Computed values

D022 ZrAl3 (I4/mmm)
functional: HSEsol
calculated bandgap energy: 0.00 eV
lab value: ZrAl3 (tetragonal, I4/mmm): band gap 0 eV (a metal, no gap)

intermetallic Sc2Ag (I4/mmm)
functional: DFT (r2SCAN)
volume per atom: 22.0 A^3/atom

Au3O4P (P-43m)
functional: MACE-MPA-0 (machine-learned potential)
E_form: -0.70 eV atom⁻¹

PuGe3 (Pm-3m)
functional: PBEsol+SOC
remark: not the ground state
net magnetic moment μ: 1.00 μ_B/atom